Calculated properties

According to MACE-MPA-0 (machine-learned potential), Pb2ZnSSe2 (I-4m2) (remark: without LO-TO splitting) has a highest-frequency Γ mode without LO–TO splitting of 220 1/cm.
At the MACE-MPA-0 (machine-learned potential) level, LiBiO3 (R-3c) shows a C44 of 55.79 GPa, an isotropic Poisson ratio (VRH) of 0.292, an isotropic aggregate VP of 4.955 km/s, a transverse elastic wave velocity in the polycrystal of 2.683 km/s and a Debye characteristic temperature from elastic data of 384.2 K.
According to SevenNet-l3i5 (machine-learned potential), cubic BaLaFe₂O₆ (No. 225) (under uniaxial strain of -1% in the [111] direction) has an atomic volume of 12.5 Å³ per atom.
At the HSE06@PBE level, Al2TeSe (R3m) shows a calculated band gap of 1.58 eV.